Calculated properties

NO adsorbed on a clean amorphous InGaZnO4 surface, molecular adsorption, coverage 0.86 nm⁻² by RPBE-D3//r2SCAN+rVV10 (remark: not checked against measurements; one small patch, and a learned potential made the glass; a bond of the surface opens) => adsorption energy, defined as E(adsorbate/surface) − E(surface) − E(free adsorbate) 0.02 eV
hydroxylated low-quartz SiO2(0001) with 9.7 geminal Si-OH per nm², etch step (*O)SiF3 + HF(g) → *OH + SiF4(g) (HF breaking the last Si-O back bond; once the site has reacted with 1 HF), lateral cell area of 1.44 nm² by transition-state theory on rev-vdW-DF2//r2SCAN+rVV10 (remark: r2SCAN+rVV10 missed its lab check on barriers; a higher saddle may lie on the way) => log10 of the rate per empty site in s⁻¹ for gas-phase reactant at 1 Torr crossing the barrier at 25 °C -15.1, log10 of the rate per empty site in s⁻¹ for gas-phase reactant at 1 Torr crossing the barrier at 250 °C -8.0, log10 of the rate per empty site in s⁻¹ for gas-phase reactant at 1 Torr crossing the barrier at 600 °C -4.1, log10 of the rate coefficient in s⁻¹ for crossing the activation barrier from the adsorbed state, 25 °C -12.3, log10 of the rate coefficient in s⁻¹ for crossing the activation barrier from the adsorbed state, 250 °C -2.1, log10 of the rate coefficient in s⁻¹ for crossing the activation barrier from the adsorbed state, 600 °C 3.4
ordered In0.75Al0.25As in P-43m, cubic, N_i defect, alloy with an ordered atomic arrangement by r2SCAN+rVV10 with HSE06 band edges (remark: a lower state may be missing) => highest thermodynamically stable charge state 1 e
β-Si3N4 in P63/m, hexagonal, V_N-C_N complex, charge +1, spin 1/2, on the N site with 3 Si at a mean 1.74 Å and the N site with 3 Si at a mean 1.74 Å, about C1 symmetry, nucleus: Si with 3 N at 1.73 to 1.75 Å and 1 C at 1.82 Å, 1.82 Å from the atom with the most spin by DFT-HSE06 (remark: this charge is never the stable one; the isotropic part lacks core polarization) => weakest principal silicon-29 hyperfine coupling 33.2 MHz, intermediate-magnitude principal value of the ²⁹Si hyperfine tensor 35.6 MHz, ²⁹Si A-tensor eigenvalue of greatest magnitude 37.2 MHz
gas-phase reaction GaHF2 → GaF2 + H by ωB97M(2)//PBE0-D3(BJ) (remark: not checked against measurements) => bond dissociation enthalpy at 298 K 334.6 kJ/mol
bare TiN(100), acetic acid adsorbed, 1.16 nm² cell by rev-vdW-DF2//r2SCAN+rVV10 (remark: not checked against measurements; its electronic state is in doubt) => molecular adsorption energy, E(surface + molecule) − E(surface) − E(molecule) -1.04 eV
a-InGaZnO (In:Ga:Zn = 3:1:1), O atom (bonded to 2 In and 2 Zn; to 2 In and 1 Zn without the defect; 2.55 Å from the defect) at an O vacancy holding one H (charge +1; as H on metal; the missing O was bonded to 1 In and 3 Zn; nearest metals Zn at 2.0 Å, Zn at 2.1 Å, Zn at 2.4 Å, In at 2.5 Å and In at 3.0 Å) by DFT-r2SCAN (remark: such values missed their lab check; a learned potential made the glass; the sign means little, as η is near 1) => ¹⁷O NMR quadrupolar coupling parameter C_Q 4.02 MHz, quadrupolar asymmetry parameter η_Q 0.91
Cu4Hf3Ge2 in P-62m, hexagonal, r2SCAN-optimized geometry by r2SCAN with spin–orbit coupling => average carrier speed at the Fermi level 3.38 ×10⁵ m/s
bis(1-dimethylamino-2-methyl-2-propoxo)germanium adsorbed on bare Cu(111), coverage 0.67 per nm², intact by r2SCAN+rVV10 => shortest Ge-Cu bond length between adsorbate and surface 2.33 angstrom, shortest O-Cu bond length between adsorbate and surface 2.31 angstrom, largest change in Ge-N bond length on adsorption -0.123 angstrom, largest change in Ge-O bond length on adsorption -0.066 angstrom, largest change in C-H bond length on adsorption 0.031 angstrom
clean Al(111) surface after addition of 4.8 Cl/nm², recoil ejection of Cl from the surface, 0.83 nm² slab at 0 K, outermost Cl with 1 bond to substrate Al, launched at 6.594 eV along the outward normal, single run by r2SCAN molecular dynamics => ΔPE at 9.07 fs 1.11 eV, ΔPE at 19.7 fs 2.49 eV, ΔPE at 32.45 fs 3.59 eV, ΔPE at 45.23 fs 4.25 eV, ΔPE at 63.21 fs 4.74 eV, ΔPE at 80.18 fs 4.95 eV
gas-phase dissociative electron attachment e⁻ + nPrSH → CH3CH2CHSH⁻ + H, parent molecule: 1-propanethiol by CCSD(T)//ωB97X-D3(BJ) (remark: not checked against measurements) => 0 K thermochemical limit for the reaction 3.37 eV
amorphous indium-zinc oxide (1:3 In:Zn), O atom (bonded to 1 In and 3 Zn; 2.70 Å from the defect) at an O vacancy holding one H (charge -1; as H on metal; the missing O was bonded to 1 In and 3 Zn; nearest metals Zn at 1.5 Å, Zn at 1.8 Å, In at 2.0 Å, Zn at 2.5 Å and Zn at 3.1 Å) by DFT-r2SCAN (remark: such values missed their lab check; a learned potential made the glass; it may ionize in a larger cell; metals trap two of the electrons, and in HSE06 such forms are almost never as stable as charge +1) => ¹⁷O NMR quadrupolar coupling parameter C_Q 2.28 MHz, quadrupolar asymmetry parameter η_Q 0.74
gas-phase reaction ZnH(NiPr2) → ZnH2 + iPrN=CMe2 by CCSD(T)//PBE0-D3(BJ) (remark: not checked against measurements) => enthalpy of reaction at 298 K 113.6 kJ/mol
amorphous indium-zinc oxide (1:1 In:Zn), In atom (bonded to 5 O; to 6 O without the defect; 2.69 Å from the defect) at an O vacancy (charge +2; the missing O was bonded to 3 In and 1 Zn; nearest metals Zn at 2.1 Å, In at 2.4 Å, In at 2.6 Å, In at 2.7 Å and Zn at 2.8 Å) by DFT-r2SCAN (remark: such values missed their lab check, which had only other elements; a learned potential made the glass; the sign means little, as η is near 1) => nuclear quadrupole interaction constant C_Q(¹¹⁵In) -169 MHz, quadrupolar asymmetry parameter η_Q 0.94
gas-phase reaction Si2H6 → SiH2 + SiH4 by transition-state theory on r2SCAN-D4//ωB97M-V (remark: not checked against measurements; the saddle lies below the separated products) => log10 k_uni (s⁻¹) in the high-pressure limit at 200 °C -10.2, log10 k_uni (s⁻¹) in the high-pressure limit at 300 °C -5.5, log10 k_uni (s⁻¹) in the high-pressure limit at 400 °C -2.2
ZnSe in F-43m, cubic, substitutional Ca solute on the Zn site at a coherent (111) twin boundary, ortho-twin, in the 0 charge state by DFT-r2SCAN => Q_Bader(Ca), site nearest the fault plane 1.48 e, nearest-neighbour distance of Ca at the site closest to the fault plane 2.744 angstrom, QTAIM charge of Ca at a site remote from the fault 1.48 e, shortest interatomic distance to Ca at a site far from the fault 2.742 angstrom, defect relaxation volume away from the fault, in the bulk-like region 20.9 Å^3
the reaction Co(acac)2(g) + Al(CH3)3(g) → CoAl(s) + 9/5 CH2CCHCCH(g) + 4 CO(g) + 79/10 H2(g), acac: acetylacetonate by rev-vdW-DF2 (remark: this method missed its lab check, putting depositions too far uphill) => electronic reaction energy ΔE_r 13.26 eV, reaction free energy ΔG(T = 200 °C, p_i = 1 bar for each gas) 3.66 eV, reaction free energy ΔG(T = 300 °C, p_i = 1 bar for each gas) 2.05 eV, reaction free energy ΔG(T = 400 °C, p_i = 1 bar for each gas) 0.44 eV
asymmetric 35.4° grain boundary (1 -4 1)/(-11 -4 5) (Σ27) in fcc Ag by RPBE (remark: not checked against measurements) => grain-boundary energy γ_GB 0.47 J m⁻²
clean (110) surface of RuAl, surface Ru atom (bonded to 6 Al and 4 Ru, and to I of the adsorbate; 0.1 Å above the adsorbate-free surface's top heavy atom; one of 2 alike) beside reacted HI (split into I (on Ru) and H (on Ru)), surface concentration Γ = 1.00 nm⁻² by RPBE ΔSCF on r2SCAN+rVV10 geometries (remark: its lab check passed, but had no case like this; its calibration, in a metal, may not carry over; other products may be lower) => Ru 3d5/2 core-level binding energy relative to E_F (calibrated against one experimental peak) 278.74 eV
gas-phase reaction SiH3N(C(CH3)(NCH(CH3)2))(CH(CH3)2) → SiH3N(C(CH3)(NCHCH3))(CH(CH3)2) + CH3 by RPBE//PBE0-D3(BJ) (remark: not checked against measurements) => enthalpy of reaction at 298 K 255.6 kJ/mol
β-MoSi2, Ge_Si defect, at the chemical-potential limit giving the lowest formation energy, Δμ(Ge) = -0.11 eV, Δμ(Si) = -0.49 eV (elemental references) by r2SCAN with HSE06 band edges (remark: an unsure finite-size correction; not checked against measurements) => charge-state 0 formation energy (E_F at the VB maximum) 0.36 eV, defect formation energy E^f for a mid-gap Fermi level 0.36 eV
Ar–Lu pair (neutral atoms, isolated), lowest state found, referenced to the free atoms by scalar-relativistic ωB97M-V (remark: not checked against measurements) => interaction energy at a separation of 1.3 Å 44.10 eV, interaction energy at a separation of 1.4 Å 30.83 eV, interaction energy at a separation of 1.5 Å 21.65 eV, interaction energy at a separation of 1.6 Å 15.22 eV, interaction energy at a separation of 1.8 Å 7.503 eV, interaction energy at a separation of 2 Å 3.750 eV
F on O's site in amorphous In-Ga-Zn oxide (In:Ga:Zn = 10:1:1), at an O site originally bonded to In at 2.08 Å, Zn at 2.09 Å, In at 2.11 Å, In at 2.52 Å by HISS (remark: a learned potential made the glass; not checked against measurements; one site in one model; may include the glass's own relaxation; the ion has left its site, so it's more like an interstitial near a neutral vacancy) => E_c − ε(+/-) -0.84 eV
AgZr2 in I4/mmm, tetragonal, r2SCAN-optimized geometry by LAK + Boltzmann transport with a constant relaxation time (remark: the same calculation in r2SCAN missed its lab check on Hall coefficients for a constant mean free path; the mean Hall coefficient's sign depends on the scattering that is assumed) => low-field Hall coefficient R_0 for H ∥ a at T = 295 K 5.80 ×10⁻¹⁰ m³/C, ordinary weak-field Hall coefficient at 295 K with the field along the c axis (negative for electron-like carriers) 1.62 ×10⁻¹⁰ m³/C, ordinary Hall coefficient R_0 in the weak-field limit at 295 K, averaged over directions (negative for electron-like carriers) 4.41 ×10⁻¹⁰ m³/C
clean (110) surface of GaAs, O atom (bonded to H and C) of intact adsorbed acetic acid, surface concentration Γ = 0.74 nm⁻² by r2SCAN ΔSCF on r2SCAN+rVV10 geometries (remark: not checked against measurements) => initial-state part of the O 1s shift (relative to O bonded to H and C in gaseous AcOH) 1.25 eV
CoSi2 in Fm-3m, cubic, freestanding 1.23 nm thick membrane with (111) surface orientation, made, atomic layers: 12, termination: Si on Co (both faces), unrelaxed first interlayer spacing: 0.77 Å, temperature: 300 K, current direction: [10-1] by RPBE on rescaled r2SCAN geometries (remark: not checked against measurements) => width-normalized ballistic conductance at ΔE_F = -0.2 eV 13.5 G₀/nm, width-normalized ballistic conductance at ΔE_F = -0.1 eV 13.5 G₀/nm, width-normalized ballistic conductance at ΔE_F = +0.1 eV 11.7 G₀/nm, width-normalized ballistic conductance at ΔE_F = +0.2 eV 9.84 G₀/nm
fluorinated bixbyite In2O3(111), with 10.1 F per nm², band of the In-F stretch of F bonded to two In (4 modes per cell), 1.8 nm² cell by r2SCAN+rVV10 (remark: not checked against measurements; one of several forms of this termination; noisy force constants; less sure, as it couples to atoms that were held) => surface-normal component of the infrared intensity per cell 80 km/mol
subsurface interstitial H under the Si-terminated NiSi2(111) surface, the most weakly bound atom of an adsorbed layer of 9.8 H atoms/nm² (5 per cell), with the others left on the surface, most stable site up to 2.58 Å deep by RPBE on rescaled rev-vdW-DF2 geometries (remark: the same calculation in rev-vdW-DF2 missed its lab check on pure metals) => energy referenced to hydrogen adsorbed on the surface 1.04 eV
wurtzite-structure AlN with 33.3% of its cation sites occupied by Lu, (0001)-oriented film at -3% biaxial strain, single Al32Lu16N48 special quasirandom structure, monodomain by r2SCAN+rVV10 (remark: this method missed its lab check) => d33,f along the film normal 4.47 pm/V
a-InGaZnO (In:Ga:Zn = 1:3:2), O atom (bonded to 1 In, 1 Ga and 2 Zn at 1.89 to 2.15 Å), undefected host, quenched structure no. 1 by LAK on r2SCAN geometries (remark: such values missed their lab check; a learned potential made the glass) => ¹⁷O NMR quadrupolar coupling parameter C_Q 2.17 MHz
interstitial-type H defect near the boundary of non-crystalline ZrO2 on non-crystalline SiO2, on the a-ZrO2 side, 4.6 Å from interface 1, bonds: 1 O at charge +1, 3 Zr at charge -1 by TASK (remark: one site in one model; the H stays a proton, with its electrons on the stack's own atoms; its depth differs with its charge; the same calculation in HSE06 missed its lab check) => effective correlation energy U_eff at charge state 0 -2.97 eV
HCO on Rh(211) by rev-vdW-DF2 => minimum adsorbate–surface C–Rh distance 2.05 angstrom, minimum adsorbate–surface O–Rh distance 2.15 angstrom, r(C–H) within the adsorbate 1.16 angstrom, r(C–O) within the adsorbate 1.34 angstrom